Crystal  Space group  Case  Method  Remark  E_f [eV]
Al4SrBaO8  P-31m  neutral V_{O} defect (4-fold site), 42-atom cell, from the pure elements  rev-vdW-DF2  doubtful: it includes the strain energy of another functional's geometry  6.47
ScInAlN3  P3m1  neutral Sc-on-Al antisite (site 2 of 2), 36-atom cell, from the pure elements  vdW-DF-cx  doubtful: it includes the strain energy of another functional's geometry  -1.36
Pt7CaSb2P2  I4/mmm  neutral Sb_{Pt} defect (6-fold site), 24-atom cell, from the pure elements  PET-OMat-S (machine-learned potential)  -  2.11
Mo4Ti2Si5  C2/c  neutral V_{Mo} defect (8-fold site), 44-atom cell, from the pure elements  DFT (PBEsol)  doubtful: it relaxed to a cell whose proportions differ from the given one's by over 8%  0.93
Al10CuNiMo4  Pmmm  neutral V_{Al} defect (next to 8 Al and 4 Mo), 32-atom cell, from the pure elements  HSE06 hybrid DFT  doubtful: it includes the strain energy of another functional's geometry  1.92
Ir2MnV  P4/mmm  neutral Ir_{V} defect, 32-atom cell, from the pure elements  DFT (PBEsol)  doubtful  1.32
Cu3Si2  R-3m  neutral Si vacancy, 35-atom cell, Si-rich  DFT (PBEsol)  -  0.43
Ba2MgAu4Si3  P-4m2  neutral Si vacancy (4-fold site), 40-atom cell, from the pure elements  HSE06 hybrid DFT  doubtful: it includes the strain energy of another functional's geometry  0.97
Au14ZnIn  P4/mmm  neutral H interstitial, 32-atom cell, from the pure elements  HSE06 hybrid DFT  doubtful: it includes the strain energy of another functional's geometry  0.91
Ta3Ba4LiO12  Im-3m  neutral V_{Ta} defect, 40-atom cell, from the pure elements  r²SCAN+D3(BJ)-ATM  -  17.34
HfPt6Cu  P4/mmm  neutral H interstitial, 32-atom cell, from the pure elements  SOGGA  doubtful: it includes the strain energy of another functional's geometry  -0.12
Zn2In3AlO8  R-3m  neutral Al-on-Zn antisite, 28-atom cell, from the pure elements  r²SCAN+D3(BJ)-ATM  -  -1.55
Zn3CdO4  R-3m  neutral V_{Zn} defect (site 1 of 2), 32-atom cell, from the pure elements  r²SCAN+rVV10  -  5.02
In7P3As3Sb  Imm2  neutral Sb-on-P antisite (site 2 of 3), 28-atom cell, from the pure elements  HSE06 hybrid DFT  doubtful: it includes the strain energy of another functional's geometry  0.39
Ag2InGaTe4  I-42m  neutral Te vacancy, 32-atom cell, from the pure elements  r2SCAN meta-GGA  -  2.22
WCrN2  Cm  neutral Cr_{N} defect (site 1 of 2), 32-atom cell, from the pure elements  SevenNet-l3i5 (machine-learned potential)  -  4.58